the aqueous cleavage of the Si-B bond of SiH2(OH)-BH3⁻ (a cluster model of boron-doped silicon) by water (helped by NH3), 3 further explicit waters, etchant at 1 mol/L, direct path with no adduct
functional: DLPNO-CCSD(T)/CBS//B3LYP-D4 plus ωB97M-V/SMD solvation
remark: this method missed its lab check
G_rel of the reactant complex (RC) at 25 °C, with the infinitely separated reactants set to zero: 25.1 kJ mol⁻¹
Gibbs energy of the first transition state relative to the separated reactants, 2 H transfers, 25 °C: 152.3 kJ mol⁻¹
ΔG (separated reactants → intermediate, bond uncleaved, T = 25 °C): 50.2 kJ mol⁻¹
Gibbs energy of the second transition state relative to the separated reactants (Si-O forms, Si-B breaks and 2 H transfers, 25 °C): 65.6 kJ/mol
ΔG of the product complex vs. separated reactants (25 °C): -68.3 kJ mol⁻¹

vapor-phase ligand metathesis of MoH(O)2I with SiH4 giving MoH2(O)2 and SiH3I
functional: ωB97X-D3(BJ)
molar activation entropy from infinitely separated reactants along the singlet reaction path at 1 bar and 298 K: -146.5 J/(mol K)
ZPE(TS) − ΣZPE(isolated reactants) for the singlet path: 7.2 kJ mol⁻¹